formula  space group  system  theory  remark  result
zircon-type VGdO4  -  Si_O defect, doped with 4.17% silicon  DD-RSH-CAM  doubtful  computed largest Eg near the Fermi energy 2.068 eV
Sn2Ti2ZrS10  P3m1, trigonal  Br_S defect (site 6 of 10), substituted fraction x = 1/30  DFT-LDA  doubtful  total spin moment per cell 0.000 Bohr magnetons; highest spin moment of any atom 0.000 Bohr magnetons
CrBaS3  P63/mmc, hexagonal  -  r²SCAN  -  density of states N(E) averaged over approximately EF ± 0.2 eV 0.798 states/eV per atom; DOS spin polarization near EF 82.74 %; highest spin moment of any atom 2.331 Bohr magnetons
BiGd6O12  R-3, rhombohedral  neutral V_O defect (next to 1 Bi), relative to the pure elements, supercell of 38 atoms  r²SCAN  -  defect formation enthalpy ΔHf 0.85 eV
HgCdTe2(11-20) surface  P3m1, trigonal  9.2 Å thin film  HSE  -  electron affinity (EA) 3.83 eV
InK4Br5(001) surface  I4/m, tetragonal  9.8 Å thin film  PBEsol+D3  doubtful: it includes the strain energy of another functional's geometry  surface formation energy 0.21 J/m²
AlGa7Te4Se4  P3m1, trigonal  Ge_Ga defect (site 5 of 7), substituted fraction x = 1/21  MS1  doubtful: it includes the strain energy of another functional's geometry  substitution energy 1.33 eV
Ga2ZnSiAs4  I-42m, tetragonal  -  rVV10  doubtful: the gap is so narrow that the bands may be inverted  CBM effective mass 0.02 m0
SnAg2  P-62m, hexagonal  neutral V_Ag defect (13-fold site), supercell size: 27 atoms  r²SCAN+rVV10  -  density of states N(E) averaged over approximately EF ± 0.4 eV 0.302 states/eV per atom
SnPb4S3Se2  Cm, monoclinic  Bi_Se defect (next to 6 Pb), substituted fraction x = 1/6  HSE  -  computed largest Eg near the Fermi energy 0.335 eV; computed highest occupied to lowest unoccupied eigenvalue gap 0.000 eV
Ca2Rh4Sn3Sb  P-4m2  neutral Sn vacancy (4-fold site), 30-atom cell  HSE  -  density of states N(E) averaged over approximately EF ± 0.4 eV 0.398 states/eV per atom
Sc3BiYLaO9  Cm, monoclinic  -  DD-r²SCANH  -  computed band gap 4.88 eV
SiGe  P-4m2, tetragonal  -  r²SCAN  -  unit-cell parameter a 3.928 angstrom; c-axis length 11.08 angstrom
M'-TaYO4  P2/c, monoclinic  Na_Y defect, substituted fraction x = 1/4  HSE  doubtful: it includes the strain energy of another functional's geometry  substitution energy 10.79 eV
ZnIr3(100) surface  I4/mmm, tetragonal  7.6 Å thin film  vdW-DF3-opt2  doubtful: it includes the strain energy of another functional's geometry  surface formation energy 2.75 J/m²
CsF2  -  slab model of the (001) surface, approximately 11 Å thick, with Br on the outermost F sites  v2-sregTM  doubtful: the average over energy may be far from the value at the Fermi level itself, and can even change the other way  density of states N(E) averaged over approximately EF ± 0.2 eV 1.519 states/eV per atom
BiMg5  -  slab model of the (10-10) surface, ~8 Å thick ({11-20} of the parent hexagonal lattice), outermost Mg replaced by Al  GGA-PBEsol  -  work function 3.74 eV
GaIn2P2As  I-4m2, tetragonal  Sn_Ga defect, substituted fraction x = 1/5  r²SCAN  -  substitution energy 1.47 eV
Y2La4PSb5  P-1, triclinic  -  PET-OMat-S (machine-learned potential)  -  aggregate shear-wave velocity VS 2.221 km s⁻¹; θD from elastic constants 231.9 K
NiCo8Fe  Pm, monoclinic  Al_Fe defect, substituted fraction x = 1/4  r²SCAN  -  substitution energy -0.74 eV
TiMoN  P4/nmm  -  LAK  -  density of states N(E) averaged over approximately EF ± 0.4 eV 0.521 states/eV per atom
Nb2WMoSe8  P3m1  neutral Se vacancy (site 7 of 8), 36-atom cell  r²SCAN+rVV10  -  average outward displacement of the defect's nearest neighbors 0.228 angstrom; largest displacement magnitude among host-lattice atoms 0.528 angstrom
PdGeSe4  P2/m, monoclinic  freestanding sheet, 2 layers thick  MS-B86bl  -  ionization potential 5.56 eV
Na2LiScCl6  R3  neutral Sc-on-Na antisite (site 2 of 2), 40-atom cell  r²SCAN+D3(BJ)-ATM  -  computed largest Eg near the Fermi energy 3.479 eV; computed highest occupied to lowest unoccupied eigenvalue gap 0.000 eV